DFT results

| Formula | Symmetry | System | Theory | Remark | Formation energy [eV] |
|---|---|---|---|---|---|
| AlPSe4 | C2 | neutral Se on the P site, 36-atom host supercell, chemical potentials taken from the elemental phases | LDA | doubtful: it includes the strain energy of another functional's geometry | 2.04 |
| ordered Ge1.25Si0.75C | Pm | neutral vacant C site (site 4 of 4), 24-atom host supercell, chemical potentials taken from the elemental phases | PET-OMat-S (machine-learned potential) | - | -0.53 |
| HfGeO4 | C2/c | neutral vacant Hf site, 24-atom host supercell, chemical potentials taken from the elemental phases | LDA | doubtful: it includes the strain energy of another functional's geometry | 16.15 |
| GaAl2In3N6 | Cm | neutral vacant Al site, 36-atom host supercell, chemical potentials taken from the elemental phases | PET-OMat-S (machine-learned potential) | - | 8.35 |
| Ge2SiN4 | R3m | neutral vacant N site (site 3 of 4), 28-atom host supercell, chemical potentials taken from the elemental phases | vdW-DF | doubtful: it includes the strain energy of another functional's geometry | 3.60 |
| ordered Ga0.5Al0.5P | R3m | neutral Ga on the Al site, 28-atom host supercell, chemical potentials taken from the elemental phases | PET-OMat-S (machine-learned potential) | - | 0.17 |
| HfTe2 | - | neutral Te on the Hf site in a sheet, 36-atom supercell, Hf-rich conditions | LDA | doubtful: it includes the strain energy of another functional's geometry | 4.38 |
| TiSiC2 | R3m | neutral vacant Ti site, 28-atom host supercell, chemical potentials taken from the elemental phases | MACE-MPA-0 (machine-learned potential) | - | 5.31 |